Pt(C2H4)F5 adsorbed on Pt(111) by optB88-vdW//rev-vdW-DF2 (remark: the same calculation in rev-vdW-DF2 missed its lab check; some starts fell apart, so it may be short-lived) → E_f (vs. Pt(s), CH4(g), HF(g), H2(g)) 5.08 eV
Ge on Si's site near the interface of SiO2 on Si0.75Ge0.25(001) strained to Si, 3.0 Å into the amorphous SiO2 from interface 1, at a site bonded to 4 O, Fermi level at the VBM of Si0.75Ge0.25, against Ge and Si by HSE (remark: one site in one model; not checked against measurements) → formation energy of the defect with charge q = 0 3.75 eV
interstitial O near the interface of orthorhombic Hf0.5Zr0.5O2(100) on amorphous SiO2, 1.3 Å into the amorphous SiO2 from interface 1, bonded to 1 O + 1 Si at charge 0, bonded to 1 Hf + 1 Si at charge -2, Fermi level at the VBM of orthorhombic Hf0.5Zr0.5O2, against O2 molecules by HISS (remark: one site in one model; not checked against measurements) → formation energy of the defect with charge q = 0 0.84 eV, formation energy of the defect with charge q = -1 4.31 eV, formation energy of the defect with charge q = -2 6.48 eV
an O vacancy near the interface of amorphous HfO2 on amorphous Al2O3, 5.0 Å into the amorphous Al2O3 from interface 1, at a site bonded to 3 Al, Fermi level at the VBM of amorphous HfO2, against O2 molecules by HSE (remark: one site in one model; includes a wider rearrangement of the stack; a lower state of another sort isn't counted; not converged with the cell's size; an unsure charge correction; a lower structure may be missing; not checked against measurements) → formation energy of the defect with charge q = +2 -0.36 eV
atomic Si adsorbed on Si-terminated Mo3Si(110) precovered with 14.8 Si per nm², cell cross-section 1.35 nm^2 by rev-vdW-DF2 (remark: this method missed its lab check on clean surfaces; the layer has a lower arrangement that the search missed) → formation energy (reference species: SiH4(g), H2(g)) 0.20 eV, adsorption energy relative to that on the clean surface (positive = destabilized) 0.77 eV
interstitial C near the a-HfO2/a-InGaZn4O7 interface, 0.4 Å into the amorphous HfO2 from interface 2, bonded to 3 O at charge +4, bonded to 2 O + 1 Zn at charge +2, Fermi level at the VBM of amorphous InGaZn4O7, against graphite by HSE (remark: one site in one model; not converged with the cell's size; not checked against measurements) → formation energy of the defect with charge q = +3 -5.28 eV
V_O near the Al2O3/Ge(001) interface, 0.4 Å into the amorphous Al2O3 from interface 1, the upper (001) face of Ge against Al2O3, at a site bonded to 1 Al + 2 Ge, Fermi level at the VBM of Ge, against O2 molecules by HSE (remark: one site in one model; includes a wider rearrangement of the stack; the carrier is trapped on other atoms nearby; its rebonding leaves an atom further out short of a bond; not checked against measurements) → formation energy of the defect with charge q = -1 4.23 eV, formation energy of the defect with charge q = -2 4.82 eV
In_Hf near the a-HfO2/a-InGaZnO4 interface, d = 2.1 Å from interface 1 (a-HfO2 side), 7-coordinated by O, EF = EV of a-InGaZnO4, reservoirs tetragonal In and hcp Hf by r²SCAN (remark: one site in one model; not checked against measurements) → formation energy of the defect with charge q = +1 6.60 eV, formation energy of the defect with charge q = 0 7.45 eV, formation energy of the defect with charge q = -1 8.08 eV
SiH3 adsorbed on Ir(111) precovered with 7.8 Cl per nm², 1.03 nm² cell by RPBE//rev-vdW-DF2 (remark: the same calculation in rev-vdW-DF2 missed its lab check on clean surfaces; a bond is so stretched that an adsorbate may be little more than its pieces; the layer rearranges into a higher form than its reference, and a lower one may exist; an adsorbed state may be short-lived; the search may have missed a lower arrangement of the layer) → formation energy (reference species: SiH4(g), H2(g)) -0.43 eV
H adatom on Mo(321) precovered with 12.6 NH per nm², cell cross-section 1.11 nm^2 by rev-vdW-DF2 (remark: this method missed its lab check on clean surfaces) → formation energy w.r.t. H2 gas -0.68 eV, adsorption energy relative to that on the clean surface (positive = destabilized) 0.08 eV
amorphous gallium zinc oxide (Ga:Zn = 1:5 in atomic ratio) with interstitial oxygen, at a site where it rests at charge 0 as a peroxide ion, with O bonded to Ga at 1.93 Å, Zn at 2.03 Å, Zn at 2.18 Å, and O bonded to Zn at 2.07 Å, Ga at 2.25 Å, Fermi level at the conduction band minimum, against ½O2 by HSE (remark: a learned potential made the glass; not checked against measurements, and a related check on crystals missed; a single hole may be bound too weakly; one site in one model; includes a lasting rearrangement of the glass) → formation energy at charge -1 0.05 eV
C2H5 adsorbed on Ru(0001) with an O precoverage of 9.8 nm⁻², cell cross-section 1.02 nm^2 by optB88-vdW//rev-vdW-DF2 (remark: the same calculation in rev-vdW-DF2 missed its lab check on clean surfaces; the layer rearranges into a higher form than its reference, and a lower one may exist) → formation energy (reference species: CH4(g), H2(g)) 1.25 eV, adsorption energy relative to that on the clean surface (positive = destabilized) 0.43 eV